{"formula": "CdMnO3", "sg": "Pnma", "xc": "r²SCAN+U", "shear modulus [GPa]": 104, "modulus of elasticity [GPa]": 265}
{"formula": "MoGe", "sg": "P213", "case": "spin-orbit: if heavy", "xc": "r²SCAN with the coupling to phonons", "r2SCAN electronic specific heat coefficient γ, including any spin-orbit correction [mJ/(mol K²)]": 6.29}
{"formula": "orthorhombic Be2PH", "sg": "#63", "xc": "HSEsol", "calculated Eg^dir [eV]": 2.10, "density [g/cm3]": 1.74, "formation energy ΔEcp relative to the most competing phases [meV per atom]": 35}
{"formula": "HfSnO4", "sg": "Pmn21", "case": "temperature: 300, grain: 20, mass of: Sn, mass: 178.5", "xc": "Boltzmann equation in r²SCAN, with Sn's mass set to 178.5", "orientation-averaged phonon thermal conductivity at 300 K from the Boltzmann transport equation using r²SCAN and a modified mass for one element [W/(m K)]": 26.52, "r2SCAN Boltzmann-transport lattice thermal conductivity κl along the best-conducting direction at 300 K after mass substitution on one element [W/(m K)]": 36.61, "r2SCAN BTE phonon thermal conductivity κph in the direction of poorest heat conduction at 300 K, with one element assigned a different mass [W/(m K)]": 20.84, "ratio of maximum to minimum directional lattice thermal conductivity at 300 K from the Boltzmann transport equation with r2SCAN and an altered atomic mass for one element": 1.76, "isotopically pure average lattice thermal conductivity at 300 K (r2SCAN, BTE, one element's mass changed) [W/(m K)]": 27.27, "average phonon linewidth-to-frequency ratio at 300 K from the r2SCAN Boltzmann transport equation with the mass of one element modified [%]": 1.08}
{"formula": "hexagonal AlFeBP3O12", "sg": "#173", "xc": "r²SCAN+U", "maximum on-site magnetic moment [μ_B]": 3.99, "spontaneous magnetization [T]": 0.00, "energy gain of the FM state over the most stable alternative spin configuration [meV per magnetic atom]": -8}
{"formula": "hexagonal Mg5Si3", "sg": "#193", "xc": "r2SCAN meta-GGA", "calculated bandgap energy [eV]": 0.00}
{"formula": "Os2ZrSn", "sg": "Fm-3m", "xc": "r2SCAN meta-GGA", "atomic volume [Å3/atom]": 16.9}
{"formula": "monoclinic Ga5Si2As5Se4", "sg": "#5", "xc": "r²SCAN+rVV10", "shear modulus [GPa]": 24, "modulus of elasticity [GPa]": 60}
{"formula": "trirutile-type magnesium tantalate", "xc": "r2SCAN meta-GGA", "formation energy per atom [eV atom⁻¹]": -3.15}
{"formula": "(112)-oriented tetragonal Bi2Sr4Te surface", "sg": "#122", "xc": "r²SCAN+rVV10", "remark": "may be polar", "surface formation energy [J/m²]": 0.68}
{"formula": "tetragonal In4Se5", "sg": "#87", "xc": "r2SCAN meta-GGA", "shear modulus [GPa]": 28, "modulus of elasticity [GPa]": 71}
{"formula": "monoclinic Ti2Tl6O6S", "sg": "#12", "xc": "G0W0 with spin-orbit coupling", "calculated bandgap energy [eV]": 2.35}